Computed values

## zircon-type LuVO4, H_O defect, 1 in 24
PBEsol+DMFT results
largest lasting moment of a d shell in the paramagnet: 0.987 μB
largest instantaneous moment of a d shell: 1.649 μB

## In6AlP2As5 in Cm, In_P (q = 0) defect (next to 4 In), 42-atom cell
PBEsol results
remark: doubtful: the moment doesn't fit the electron count, so bands are partly filled on this k-mesh
net spin moment of the cell: 0.781 μB
largest spin moment on one atom: 0.089 μB